With dielectric-dependent PBE0, we obtain for an a-Sr₀.₈Hf₀.₂O₁.₂ gate dielectric on InGaP₂ (remark: a learned potential made the glass; this method failed its lab check) a calculated insulator gap of 4.817 eV.
With dielectric-dependent PBE0, we obtain for an a-TaO₁.₈₂N₀.₄₅ gate dielectric on InP (remark: a learned potential made the glass; this method failed its lab check) a calculated insulator gap of 4.175 eV.
Calculations on an a-Al₀.₈Mg₀.₂O₁.₄ gate dielectric on GaN with dielectric-dependent PBE0 (remark: a learned potential made the glass) yield a calculated insulator gap of 6.982 eV.
Calculations on an a-Mg₀.₆B₀.₄O₁.₂ gate dielectric on GaN with dielectric-dependent PBE0 (remark: a learned potential made the glass) yield a calculated insulator gap of 7.501 eV.
With dielectric-dependent PBE0, we obtain for an a-Sr₀.₇Hf₀.₃O₁.₃ gate dielectric on Si (remark: a learned potential made the glass; this method failed its lab check) a calculated insulator gap of 5.323 eV.
With dielectric-dependent PBE0, we obtain for an a-ZrO₂ gate dielectric on AlGaAs₂ (remark: a learned potential made the glass; this method failed its lab check) a calculated insulator gap of 5.448 eV.
Calculations on an a-Al₂Si₂O₇ gate dielectric on GaN with dielectric-dependent PBE0 (remark: a learned potential made the glass) yield a calculated insulator gap of 8.555 eV.
Calculations on amorphous Nb0.8Si0.2O1.75N0.44 on 4H-SiC with dielectric-dependent PBE0 (remark: a learned potential made the glass) yield a calculated insulator gap of 4.023 eV.
Calculations on an a-Si₀.₉B₀.₁O₁.₉₅ gate dielectric on 3C-SiC with dielectric-dependent PBE0 (remark: a learned potential made the glass; this method failed its lab check) yield a calculated insulator gap of 10.020 eV.
Calculations on an a-Nb₀.₆Ga₀.₄O₂.₁ gate dielectric on 4H-SiC with dielectric-dependent PBE0 (remark: a learned potential made the glass) yield a calculated insulator gap of 5.553 eV.
Calculations on amorphous Zr0.9Nb0.1O1.49N0.37 on SiGe with dielectric-dependent PBE0 (remark: a learned potential made the glass; this method failed its lab check) yield a calculated insulator gap of 3.948 eV.